Computed values

- Pb2ZrSnO6 (Pmm2, No. 25): DFT (PBE) electron effective mass m* 0.45 m_e
- Cd5SSe2Te2 (Imm2): MS2 electron effective mass m* 0.09 m_e
- MgZnF4 (Cmmm), -2.25% biaxial strain in the (001) plane: PBE+D4 E_strain 4.918 meV per atom, average in-plane stress (tensile positive) -3.657 GPa
- InSbSeTe2 (Cm, No. 8): PET-OMat-S (machine-learned potential) formation energy -0.2 eV/atom
- RbLaSn2S6 (P4/mmm, No. 123): DFT (PBE) formation energy -0.8 eV/atom
- cubic lanthanum(III) oxide (Ia-3, No. 206): PBE+D3 (remark: doubtful: it includes the strain energy of another functional's geometry) formation energy -3.4 eV/atom [expt.: La2O3 (P-3m1): formation enthalpy = -428.5 kcal/mol (298 K)]
- MnFeCo4Ni2 (P3m1), +2% biaxial strain in the (0001) plane, other dimensions held: PET-OMat-S (machine-learned potential) E_strain 11.79 meV per atom, average in-plane stress (tensile positive) 8.136 GPa
- Ti3VSi4 (Pmmm, No. 47): DFT (PBE) distance from vanadium to the furthest atom in its first coordination sphere 2.828 Å
- Cs2AlGaS4 (C2, No. 5), under biaxial strain of +2.4% in the (001) plane: DFT (r2SCAN) (remark: doubtful) harmonic mean of the directional hole effective masses 2.473 m_e
- Nb4BCTe2 (P-3m1, No. 164): DFT (PBEsol) calculated band gap 0.0 eV
- In2Ga2SSe3 (P3m1): r²SCAN+D3(BJ) V/N 26 Å³/atom
- rhombohedral bismuth iron oxide (R3c, No. 161), under 2.5 GPa: DFT (PBEsol) net magnetization 0.0 μB/atom [expt.: BiFeO3 (perovskite): saturation moment per atom = 0.01 μB (in a saturating field, 5 K, weak ferromagnetism of canted antiferromagnet, epitaxial film, SQUID magnetometry)]
- hexagonal close-packed iridium, under biaxial strain of +2% in the (0001) plane: PET-MAD-S 1.6 (machine-learned potential) E_strain 17.63 meV per atom, average in-plane stress (tensile positive) 9.602 GPa
- RhCo2Ni (Pmm2), +2.4% uniaxial strain along [010]: DFT-LDA DOS within ~0.2 eV of EF 1.130 states/eV per atom, spin polarization near the Fermi level -39.26 %, highest spin magnetic moment among all atomic sites 1.831 Bohr magnetons
- Mg2SnSiP4 (C2, No. 5): DFT (PBE) V/N 23 Å³/atom
- VTe2 (vanadium(IV) telluride), ultrathin sheet: DFT (PBE) net magnetization 0.3 μB/atom
- MoReS6 (P4/m, No. 83), under 8 GPa: RPBE+SOC DOS within ~0.2 eV of EF 0.334 states/eV per atom
- GeC (germanium carbide) (P63/mmc, No. 194): HSE06@PBE calculated min. direct gap 1.965 eV
- CaSnSe2 (R-3m): SevenNet-l3i5 (machine-learned potential) V/N 28 Å³/atom
- MnBr2 (manganese dibromide), ultrathin sheet, in-plane strain: +1.5%, biaxial: DFT (r2SCAN) E_vac − E_CBM 3.9 eV
- Co2NiSi6 (Immm, No. 71), under uniaxial strain of +1% in the [001] direction: GFN1-xTB (tight binding) V/N 14 Å³/atom
- La3FeAl2O9 (Cmmm, No. 65): MACE-MPA-0 (machine-learned potential) lowest zone-center optical phonon frequency (negative if imaginary) 24.93 1/cm
- K4ZnBiAs (R3m, No. 160), under biaxial strain of -1% in the (10-10) plane: DFT (PBE) V/N 41 Å³/atom
- CoIrSi2 (P21, No. 4): DFT (PBE) (remark: doubtful: it includes the strain energy of another functional's geometry) formation energy -0.5 eV/atom